Calculated properties

1. monoclinic Co-Al compound CoAl3 in C2/m, neutral vacant Al site (Va_Al), Al-rich: DFT (r2SCAN) formation enthalpy 1.86 eV
2. rhombohedral AgBiP2Se6 in R-3: r2SCAN+rVV10 formation energy -0.24 eV per atom
3. tetragonal Ho2InSe (holmium indium selenide) in P4/nmm, (001) surface: DFT (r2SCAN) surface energy γ 0.54 J m⁻²
4. tetragonal Pr2O2Te in I4/mmm, (103) surface: DFT (r2SCAN) surface energy γ 0.75 J m⁻²
5. MAX-phase Ti2GaN: DFT-PBEsol formation energy -1.34 eV per atom
6. cubic Hf4BC3 in Pm-3m, (100) surface, slab: large: DFT (r2SCAN) DFT-r2SCAN CO adsorption energy -2.59 eV
7. cubic SnSi23 (tin silicide) in Pm-3n: DFT (r2SCAN) formation energy E_f of the most favorable swap defect between two different elements 1.32 eV
8. cubic W-Re compound W3Re in Fm-3m, (111) surface: DFT-PBEsol surface energy γ 3.78 J m⁻²
9. triclinic (H3O)4HfNbF12 in P-1: r2SCAN+rVV10 density ρ 3.19 g/cc, formation energy with respect to competing phases 48 meV/atom, cohesive energy of the solid 4.24 eV per atom
10. tetragonal La-Sc-Rh compound LaSc5Rh4 in P4/mmm: r2SCAN+rVV10 modulus of rigidity 45 GPa, Young's modulus of elasticity 117 GPa
11. Mn7Fe in Im-3m: DFT (r2SCAN) K_0 92 GPa
12. trigonal Er2NBr2 in P-3m1: r2SCAN+rVV10 cell volume per atom 21.4 Å^3/atom
13. Ag2CdSnTe3Se in Cm: r2SCAN+rVV10 net magnetization 0.00 Bohr magnetons per atom
14. tetragonal Mn-Pd compound Mn11Pd21 in P4/mmm: DFT (r2SCAN) density ρ 9.92 g/cc, formation energy with respect to competing phases 22 meV/atom, cohesive energy of the solid 4.24 eV per atom, electronic DOS g(E_F) 0.45 per eV per atom
15. C15 SrPt2: DFT (r2SCAN) modulus of rigidity 54 GPa, Young's modulus of elasticity 143 GPa
16. monoclinic CdSb2Se4 in C2/m: hybrid DFT (HSE06) theoretical E_g 1.42 eV